Calculated properties

ordered Ga0.5Al0.5P0.5As0.5 (Pmm2, No. 25) by GW (G0W0 from PBE) -> calculated minimum direct band gap 2.088 eV